Calculated properties

PbGeC2 in P3m1 by PBEsol (remark: doubtful: the gap is so narrow that the bands may be inverted) → electron effective mass 0.05 m_e
Li3AlH6 in R-3, +3% uniaxial strain along [0001] by PBEsol → electron effective mass 0.60 m_e
Cs2HfS3 in P2_1/m, -2.25% strain along [001], no Poisson relaxation by GLLB-SC → electron effective mass 0.80 m_e
ordered Sn0.5Ge0.5O2 in Pmn2_1 by MS2 → electron effective mass 0.18 m_e
Ge5Si11 in Pm, -1% biaxial strain in the (001) plane by GLLB-SC → electron effective mass 0.27 m_e
α-mercury sulfide by PBE+D4 → electron effective mass 0.69 m_e [experimental value: HgS (sphalerite, F-43m): electron mass = 0.045 m_e]
CuPt-ordered Ga0.5Al0.5As, uniaxial strain ε = -0.75% along [0001] by PBE → electron effective mass 0.05 m_e
Pb4SSe2Te in R3m, -0.5% (0001) biaxial strain by LDA → electron effective mass 0.12 m_e
vacancy-ordered double perovskite cesium hexachlorostannate, -3% biaxial (110) strain at constant perpendicular cell length by PBE → electron effective mass 0.61 m_e
Al5As3Sb2 in Imm2 by PBE → electron effective mass 0.35 m_e
Te2SiO6 in P2_1/c by PBEsol → electron effective mass 0.97 m_e
BiInGa2O6 in R3 by r2SCAN → electron effective mass 0.62 m_e